crystal & case & functional & remark & principal ⁵⁷Fe hyperfine value (smallest in size) [MHz] & principal ⁵⁷Fe hyperfine value (middle in size) [MHz] & principal ⁵⁷Fe hyperfine value (largest in size) [MHz] & core-polarization part of the isotropic ⁵⁷Fe hyperfine coupling [MHz] \\
\hline
Si & Feᵢ–In_Si complex, charge 0, spin 3/2, about C2v symmetry, nucleus: Fe with 9 Si at 2.42 to 2.81 Å and 1 In at 2.74 Å, part of the defect and with the most spin & HSE06 & transition-metal guests' couplings missed their lab check; the orbital term is left out, and may be large & -10.5 & -12.5 & -18.2 & -29.7 \\